HSE06 on r2SCAN+rVV10 geometries run on monoclinic ZrO2 (P21/c) with compensating vacancies on 1.56% of the O sites and 6.25 cat.% Y successively filling adjacent cation planes perpendicular to the b axis of the polar phase, Zr30Y2O63 supercell, cell shape and volume relaxed to zero stress (remark: not checked against measurements) finished: HOMO offset relative to the polar orthorhombic Pca2_1 phase, with levels aligned at the anions = -0.02 eV, CBM relative to the polar Pca21 phase's CBM, anion-aligned = 0.13 eV
DD-PBE0 run on interstitial H in amorphous In-Ga oxide (In:Ga = 1:2), mean over sites (remark: a learned potential made the glass; not checked against measurements; some of its traps are shallow in r2SCAN, and may ionise in a larger cell) finished: charge-state transition level (+/-) under the CBM = -0.13 eV, trap depth below EC of the (+1/-1) level, after any downhill migration hop in each charge state = -0.13 eV
rev-vdW-DF2//r2SCAN+rVV10 run on amorphous SiO2 with 4.1×10¹⁴ OH/cm², reaction O-H* + MoO2Cl2 → O-MoO2Cl* + HCl at a full inhibitor layer of butanoic acid (bound by nPrCOOH + OH* → C4H7O2* + H2O; 3.4 per nm²), less one molecule per cell,, 1.45 nm² of surface per supercell (remark: not checked against measurements; one patch of a glass that a learned potential made; the slab has a lower form) finished: ΔETS (vs. separated reactants) = -0.13 eV, reaction barrier from the adsorbed state = 0.51 eV, reaction energy from the separated reactants to the adsorbed products = -0.28 eV, energy of the separated products relative to the separated reactants = -0.10 eV
HSE06 on r2SCAN geometries run on a-InGaZnO (In:Ga:Zn = 2:1:1), O atom (bonded to 1 In and 2 Ga; 3.89 Å from the defect) at an O vacancy holding one H (charge +1; as H on metal; the missing O was bonded to 1 In, 1 Ga and 1 Zn; nearest metals Ga at 1.8 Å, In at 2.3 Å, Zn at 2.6 Å, Ga at 3.3 Å and Zn at 3.5 Å) (remark: such values missed their lab check; a learned potential made the glass) finished: ¹⁷O QCC (C_Q) = 5.29 MHz
DFT-LDA run on polar orthorhombic (Pca21) HfO2 with Y on 3.12% of the cation sites, Gd on 3.12% of the cation sites and compensating vacancies on 1.56% of the O sites, stress-free, one quasi-random Hf30YGdO63 cell, single domain, axis 1 the long one and 3 along the polarization as counted from fluorite (remark: not checked against measurements) finished: C44 = 90 GPa, C55 = 89 GPa, C66 = 127 GPa
rev-vdW-DF2 run on H-transfer step from adsorbed CH3O to the Rh(111) surface, CH3O* → HCHO* + H* (remark: not checked against measurements) finished: energy of reaction with all species adsorbed separately = -0.15 eV
HISS run on beta-Si3N4 (space group P63/m), P on N's site, on the N site with 3 Si neighbours at a mean 1.74 Å, net spin 1 μB at charge +1 and 0 μB at charge 0, in a metastable form at charge +1 (remark: one charge is never the lowest (negative U); this method missed its lab check) finished: charge-state transition level (+/0) referenced to the VBM = 1.34 eV, charge-state transition level (+/0) under the CBM = 5.28 eV
r2SCAN-D4//ωB97X-D3(BJ) run on gas-phase dissociative ionization e⁻ + Rh(CO)(CNMe) → Rh(CNMe)⁺ + CO + 2 e⁻, CNMe: methyl isocyanide (remark: not checked against measurements) finished: Eth (thermochemical, 0 K) = 8.73 eV
ωB97M-V//ωB97X-D3(BJ) run on formation of ScBr2 and HBr from ScBr3 and a free H atom via gas-phase abstraction finished: transmission coefficient κ (Eckart tunneling, highest TS, 100 °C) = 1, transmission coefficient κ (Eckart tunneling, highest TS, 200 °C) = 1, transmission coefficient κ (Eckart tunneling, highest TS, 300 °C) = 1, transmission coefficient κ (Eckart tunneling, highest TS, 400 °C) = 1
B2GP-PLYP-D3(BJ)//ωB97X-D3(BJ) run on gas-phase EI fragmentation pathway ScCl2Br + e⁻ → ScCl2 + Br⁺ + 2e⁻ (remark: not checked against measurements) finished: Eth (thermochemical, 0 K) = 16.34 eV
r2SCAN+rVV10 run on clean NiAl(110), surface Ni atom (bonded to 6 Al and 3 Ni, and to C of the adsorbate; 0.1 Å below the adsorbate-free surface's top heavy atom; one of 2 alike) beside reacted CF (split into C (on Al and Ni) and F (on Al)), at a coverage of 1.08/nm² (remark: other products may be lower) finished: minimum Ni–Al bond length = 2.34 Å, maximum bond distance r_max(Ni–Al) = 2.74 Å, shortest Ni–Ni bond length = 2.58 Å, upper end of the Ni–Ni bond-length range = 2.84 Å, nickel–carbon bond distance to the adsorbate = 1.80 Å
LC-ωPBE-D3(BJ)/SMD//B3LYP-D4 run on H2SO4-assisted hydrolysis of the Si–O bond in the SiO2 cluster model SiF3-OSiH3 in aqueous solution, associative mechanism, 3 additional explicit waters, preformed etchant complex at 1 mol/L (remark: this method missed its lab check) finished: ΔG of the product complex vs. separated reactants (25 °C) = 36.0 kJ/mol
DFT (r2SCAN) run on zinc blende GaN doped with 25% Gd on the cation sites, stress-free, Ga36Gd12N48 SQS supercell, one configuration (remark: not checked against measurements) finished: a lattice parameter = 4.702 Å
HSE06-D3(BJ)//r2SCAN+rVV10 run on AlN(10-10) with NH2 on every surface Al and H on every surface N, one per atom, reaction N-AlEt2* + NH3 + NH3 → N-AlEt(NH2)* + C2H6 + NH3 (co-reactant's ligand exchange; following N-H* + AlEt3 → N-AlEt2* + C2H6; the grafted Al is bonded to one N and one NH2 of the surface), slab model with a 0.93 nm² lateral cell (remark: not checked against measurements) finished: joint adsorption energy of the two molecules in the pre-reaction state, bound if negative = -0.86 eV, overall reaction energy, from separated reactants to separated products = -0.63 eV, overall reaction energy at the best site found, separated reactants to separated products = -1.24 eV, reaction energy excluding product desorption (separated reactants to adsorbed products) = -1.44 eV, ΔE_des for release of both gas-phase products = 0.82 eV
RPBE run on ScAl3 (space group Pm-3m, #221), chlorine interstitial (Cl_i) (remark: not checked against measurements; a host atom left its site as it relaxed; may not be converged with the cell's size) finished: formation energy relative to the most stable Cl site in the extreme Al-rich limit, where a native defect has zero formation energy = 2.48 eV, formation energy relative to the most stable Cl site in the extreme Sc-rich limit, where a native defect has zero formation energy = 2.42 eV, ΔEf relative to the most stable Cl site (midpoint chemical potentials) = 2.05 eV
LAK on r2SCAN geometries run on non-crystalline In-Ga oxide of metal composition In:Ga = 2:1, O atom (bonded to 1 In and 2 Ga; 2.76 Å from the defect) at an O vacancy holding one H (charge -1; as H on metal; the missing O was bonded to 2 In and 1 Ga; nearest metals In at 1.8 Å, In at 2.2 Å, Ga at 2.9 Å, Ga at 3.2 Å and Ga at 3.2 Å) (remark: such values missed their lab check; a learned potential made the glass; it may ionize in a larger cell; metals trap two of the electrons, and in HSE06 such forms are almost never as stable as charge +1) finished: ¹⁷O QCC (C_Q) = 4.62 MHz
DFT (r2SCAN) run on a-InGaZnO (In:Ga:Zn = 3:1:2), In atom (bonded to 6 O at 2.05 to 2.39 Å), defect-free, melt-quenched sample 3 (remark: such values missed their lab check, which had only other elements; a learned potential made the glass) finished: ¹¹⁵In C_Q = -279 MHz, quadrupolar asymmetry parameter ηQ = 0.37
r2SCAN+rVV10 run on one Mo atom on free-standing monolayer h-BN with a 21.8° tilt boundary of pentagons and heptagons, with B-B bonds, where it lands from above (remark: this method missed its lab check) finished: Δz from the sheet mid-plane (positive upward) = 2.59 Å
LAK on r2SCAN geometries run on a-InGaZnO (In:Ga:Zn = 1:3:2), Ga atom (bonded to 4 O; 3.85 Å from the defect) at an O vacancy holding two H (charge +2; as one H on metal and a hydroxyl; the missing O was bonded to 1 Ga and 3 Zn; nearest metals Ga at 1.7 Å, Zn at 2.1 Å, Zn at 2.2 Å, Zn at 2.7 Å and Ga at 3.0 Å) (remark: such values missed their lab check; a learned potential made the glass; includes a lasting rearrangement of the glass) finished: ⁷¹Ga C_Q = -15.5 MHz
HSE06 ΔSCF run on SiO2/Si0.75Ge0.25(110) system with the in-plane lattice parameter fixed to that of Si, Si atom (bonded to 3 O at 1.61 to 1.64 Å and 1 Si at 2.38 Å; 1.1 Å from the defect's centre; 4.1 Å into the amorphous SiO2 from the interface) at an O vacancy (charge 0; 4.7 Å into the amorphous SiO2 from the interface) in a stack (remark: atoms' shifts narrowly missed their lab check; one small model of the interface; the frozen core made Si's shifts 12% too large in test molecules; includes this model's interface dipole) finished: Si 2p core-level shift relative to the mean binding energy inside defect-free Si0.75Ge0.25 = 3.07 eV
PBEsol on r2SCAN+rVV10 geometries run on unsupported 3-cation-layer slab model of the (11-20) surface of α-Al2O3 (corundum, R-3c), indices based on a 4.8 × 4.8 × 13.0 Å unit cell, bare surfaces (remark: not checked against measurements; it may have no barrier to the lower form; only metastable) finished: E_surf (mean of both faces) = 2.12 J/m², energy relative to the bulk α (corundum, R-3c) phase = 785.8 meV per cation, magnitude of the vacuum potential step across the slab = 0.00 eV
DFT (r2SCAN) run on H (interstitial) at the CoSi2(111)∥Ru(0001) coincidence interface (CoSi2 termination: Si), area per solute 0.86 nm², surface cell ratio 7:13, relative rotation 5.2°, residual Ru strain 2% / 2% (remark: not checked against measurements; an idealized interface, with no sites tried inside the Ru; the conductor would break within itself first) finished: E_seg^FS, interstitial solute from bulk CoSi2 to the CoSi2 fracture surface (negative = bound) = -1.44 eV
DFT (r2SCAN) run on Ca-substituted m-phase Hf0.5Zr0.5O2 (P21/c) with a Ca cation fraction of 3.12% and a compensating O-vacancy fraction of 1.56%, in-plane cell vectors of the polar phase's (001) plane scaled by -2% biaxial strain, own orientation of lowest energy, one special quasi-random Zr16Hf15CaO63 cell (remark: not checked against measurements) finished: ΔE vs. polar Pca21 film = -35.9 meV per formula unit
LC-ωPBE-D3(BJ)/SMD//B3LYP-D4 run on aqueous-phase reaction of H2O2 with the titanium silicate model cluster Ti(OH)3–OSi(OH)3 that breaks the Ti–O bond but preserves the O–O bond, explicit solvation by 3 extra H2O, etchant conc. 1 M, alternate mechanism to the lowest found, via initial addition of the new ligand to the metal (remark: this method missed its lab check; the metal has fewer neighbors than in many solids, so may react far more easily than its film; the metal may hold too few waters; ωB97M-V's barriers on metals are below measured ones; forms with a further bridge, which can be much lower, were left out) finished: Gibbs free energy barrier at 25 °C (largest rise from the reactants or any preceding minimum) = 62.7 kJ/mol